DFT results

Formula & Method & Remark & Result \\
\hline
SnS₂ (0001)/V₂O₅ (001) junction & r2SCAN+rVV10 with HSE06 band edges & - & valence band offset of the film with respect to the substrate 2.04 eV; conduction band offset of the film with respect to the substrate 1.49 eV \\
NaBr (100)/PdSe₂ (001) junction & r2SCAN+rVV10 with HSE06 band edges & - & valence band offset of the film with respect to the substrate -1.98 eV \\
Gd₃BiO₃ (100)/GaP (100) junction & r2SCAN+rVV10 with HSE06 band edges & 4f levels left out & valence band offset of the film with respect to the substrate 1.71 eV; conduction band offset of the film with respect to the substrate 0.123 eV \\
P63mc CdS(11-20) on R-3c Ba3W2O9(01-12) & r2SCAN+rVV10 with HSE06 band edges & - & valence band offset of the film with respect to the substrate 1.16 eV; conduction band offset of the film with respect to the substrate -1.57 eV \\
NaCl (110)/BiO₂ (100) junction & r2SCAN+rVV10 with HSE06 band edges & - & valence band offset of the film with respect to the substrate 0.620 eV; conduction band offset of the film with respect to the substrate 5.00 eV \\
NaCl (110)/tetragonal PbTiO₃ (100) junction, coincidence cell 2 & r2SCAN+rVV10 with HSE06 band edges & - & valence band offset of the film with respect to the substrate -1.28 eV; conduction band offset of the film with respect to the substrate 2.55 eV \\
MgTe (101̄0)/Zn₃Mo₂O₉ (101) junction, coincidence cell 2 & r2SCAN+rVV10 with HSE06 band edges & - & valence band offset of the film with respect to the substrate 1.74 eV; conduction band offset of the film with respect to the substrate 0.448 eV \\
KBr (110)/CsS (011) junction & r2SCAN+rVV10 with HSE06 band edges & - & valence band offset of the film with respect to the substrate -2.66 eV; conduction band offset of the film with respect to the substrate 0.153 eV \\
CaO (100)/SiO₂ (001) (P4₁2₁2) junction & r2SCAN+rVV10 with HSE06 band edges & - & valence band offset of the film with respect to the substrate 1.37 eV; conduction band offset of the film with respect to the substrate -0.877 eV \\
Fm-3m SrF2(111) on P-3m1 CaMg2N2(0001) & r2SCAN+rVV10 with HSE06 band edges & - & valence band offset of the film with respect to the substrate -6.64 eV; conduction band offset of the film with respect to the substrate -0.878 eV \\
MgS (100)/Si₂CN₄ (100) junction & r2SCAN+rVV10 with HSE06 band edges & - & valence band offset of the film with respect to the substrate 0.150 eV; conduction band offset of the film with respect to the substrate -1.78 eV \\
CaO (100)/GaGeTe (0001) junction & r2SCAN+rVV10 with HSE06 band edges & - & valence band offset of the film with respect to the substrate -0.846 eV; conduction band offset of the film with respect to the substrate 3.66 eV \\
Fd-3m ZnAl2O4(110) on F-43m CdTe(110) & r2SCAN+rVV10 with HSE06 band edges & - & valence band offset of the film with respect to the substrate -2.45 eV; conduction band offset of the film with respect to the substrate 2.30 eV \\
MoO₃ (100)/Ga₂Te₅ (101) junction & r2SCAN+rVV10 with HSE06 band edges & - & valence band offset of the film with respect to the substrate -3.19 eV; conduction band offset of the film with respect to the substrate -1.49 eV \\
SrF₂ (111)/RbDyO₂ (0001) junction & r2SCAN+rVV10 with HSE06 band edges & 4f levels left out & valence band offset of the film with respect to the substrate -7.11 eV; conduction band offset of the film with respect to the substrate -3.08 eV \\
Fm-3m PbS(100) on F-43m InAs(100) & r2SCAN+rVV10 with HSE06 band edges & - & valence band offset of the film with respect to the substrate -0.254 eV; conduction band offset of the film with respect to the substrate -0.102 eV \\